First-principles data

Crystal; Symmetry; Case; Method; Remark; Result
Ba3EuTi4O10; #139; -; rMS-RPBEl; doubtful: it includes the strain energy of another functional's geometry; ΔHf -2.72 eV/atom
C10H10O2S2; #15; (010) biaxial strain, ε = -1.5%; rVV10; -; "elastic strain energy 0.545 meV per atom; avg. in-plane stress (+ = tension) -0.596 GPa"
TiFeNiAl; #216; -; mBEEF; -; "electronic DOS in a window of about ±0.2 eV centered on the Fermi energy 0.355 states/eV per atom; Fermi velocity averaged over the Fermi surface 3.703 10⁵ m/s; spin polarisation in the vicinity of the Fermi level 91.12 %"
Cu2SnBi; #164; P-3m1 ordered phase, 25% dissimilar pairs; PBEsol; doubtful; energy relative to the P-3m1 ordering with 50% unlike pairs -1.448 meV per atom